Calculated properties

Compound	System	Method	Remark	Result
AlF2(ads) → AlF(ads) + F(ads) on Al-terminated RuAl(100)	-	rev-vdW-DF2	this method missed its lab check	activation energy from the adsorbed reactant 0.59 eV
polar orthorhombic HfO2 (space group 29) with cation-site Mg at 6.25% and compensating O vacancies on 3.12% of the O sublattice	biaxially strained (0%) (111) film, one Hf30Mg2O62 special quasi-random supercell, monodomain state, direction 1 the long axis and direction 3 the polar axis, with P measured from fluorite	r2SCAN+rVV10	not checked against measurements	C44 82 GPa; C55 84 GPa; C66 112 GPa
amorphous SiO2 surface with OH at an areal density of 4.1 nm⁻²	Si atom (in a molecule with no bond to the surface; bonded to 2 H and 2 N) of intact adsorbed SiH2(NEt2)2, adsorbed at a surface density of 0.69 × 10¹⁴ per cm²	PBEsol ΔSCF on r2SCAN+rVV10 geometries	its lab check passed, but had no case like this; one small patch, and a learned potential made the glass; the surface is metastable, as it has a lower form	Si 2p3/2 core-electron binding energy (CEBE) from the adsorbate-free substrate's vacuum level on a scale anchored to one measured line 106.21 eV; ΔBE(Si 2p3/2) vs. the substrate peak -2.38 eV
isolated neutral Mg–Pb diatomic system	energetically most favorable electronic state identified	scalar-relativistic r2SCAN	-	energy of the second-lowest electron configuration found relative to the lowest at r = 1.4 Å 0.27 eV; energy of the second-lowest electron configuration found relative to the lowest at r = 1.5 Å 0.42 eV; energy of the second-lowest electron configuration found relative to the lowest at r = 1.6 Å 0.59 eV; energy of the second-lowest electron configuration found relative to the lowest at r = 1.8 Å 0.97 eV; energy of the second-lowest electron configuration found relative to the lowest at r = 2.6 Å 0.94 eV
amorphous InGaZnO4 of low density (4.75 g/cm³)	Zn atom (neighbours O at 1.81, 1.83 and 2.15 Å; nearest metal Ga at 3.22 Å; 4.5 Å from the defect) at an O vacancy (charge +1; the missing O was bonded to 3 In and 1 Ga; nearest metals In at 2.3 Å, Ga at 2.3 Å, In at 2.4 Å, In at 2.5 Å and In at 3.6 Å)	LAK on r2SCAN geometries	not checked against measurements; a learned potential made the glass; the isotropic part lacks core polarization; this form is never the stable one in HSE06	a_iso(⁶⁷Zn) -8.2 MHz; principal value of A(⁶⁷Zn) with the smallest magnitude -7.6 MHz; principal ⁶⁷Zn HFCC (middle in magnitude) -8.3 MHz; principal value of A(⁶⁷Zn) with the largest magnitude -8.9 MHz
amorphous InGaO_x (In/Ga = 1/2)	O atom (neighbours Ga at 1.83 Å (which has 4 O), In at 2.05 Å (5 O), In at 2.14 Å (6 O); 2.39 Å from the defect) at an O vacancy holding two H (charge 0; as two H on metals; the missing O was bonded to 4 Ga; nearest metals Ga at 1.6 Å, Ga at 2.1 Å, Ga at 2.3 Å, Ga at 2.3 Å and Ga at 3.2 Å)	r2SCAN ΔSCF	not checked against measurements; a learned potential made the glass	ΔEB(O 1s) with respect to the pristine-film O average -0.14 eV
monoclinic ZrO2	selenium on the oxygen site, energetically preferred configuration in each charge state	DD-r2SCAN	not checked against measurements	defect relaxation volume in charge state -1 at EF = E_VBM 7.9 Å^3; Ω_rel for q = -1 with EF at the conduction-band minimum 7.6 Å^3
a-In–Ga–Zn–O with cation ratio In:Ga:Zn = 4:2:3	O atom (bonded to 2 In and 2 Zn at 2.05 to 2.14 Å), non-defective cell, melt-quench realization 3	HSE06 on r2SCAN geometries	such values missed their lab check; a learned potential made the glass	¹⁷O C_Q 1.55 MHz